Calculated properties

Task: estimate the PBEsol ΔSCF on r²SCAN+rVV10 geometries result for a surface Al atom (bonded to 5 O; 0.7 Å below the adsorbate-free surface's top heavy atom) beside reacted GaMe3 (split into CH3Ga (on O) and 2 × CH3 (on Al)) on bare α-Al2O3(0001) (coverage 0.73 per nm²) (remark: its lab check passed, but had no case like this; its calibration, in a metal, may not carry over; other products may be lower).
Answer: EB(Al 2p3/2) (adsorbate-free surface E_vac = 0, calibrated to one experimental line) 78.43 eV